| crystal | symmetry | case | method | result |
|---|---|---|---|---|
| MgAl2O4 spinel | No. 227 | - | PBE | computed minimum direct band gap 5.341 eV |
| Pd2SeTe | No. 187 | +2% biaxial strain parallel to (0001), zero out-of-plane strain | PBE+SOC | density of states within about 0.2 eV of the Fermi energy 0.590 states/eV per atom |
| Ni2Ge | No. 194 | pressure: 20 GPa | r2SCAN | density of states within about 0.2 eV of the Fermi energy 0.527 states/eV per atom |
| In2Ga3As5 | No. 44 | (001) in-plane biaxial strain of -2.4% | r2SCAN | lattice parameter a 4.027 Å; b-axis lattice constant 20.14 Å; unit cell dimension c 5.988 Å; theoretical density 5.564 g/cm³; average nearest-neighbor distance 2.471 Å; shortest center-to-vertex distance in the Ga coordination polyhedron 2.435 Å |
| cubic Laves phase LuAl2 | Fd-3m | - | PET-OMat-S (machine-learned potential) | wavenumber of the lowest-lying optical phonon at the Brillouin zone centre (negative if imaginary) 107.9 cm-1 |
| ZnSnO2 | No. 99 | - | LDA | computed energy band gap 1.1 eV |
| Y3CoB7 | No. 63 | - | PBE | volume 11 Å^3/atom |
| CdZn3S2Se2 | No. 35 | - | PBEsol+D3 | CBM effective mass 0.13 m₀ |